Simulation summary

r2SCAN gives ordered AgIn0.5Al0.5O2 (space group No. 12) a calculated energy gap of 0.51 eV.
r²SCAN+rVV10 predicts that V5Se6 (space group No. 162) has a calculated energy gap of 0.17 eV.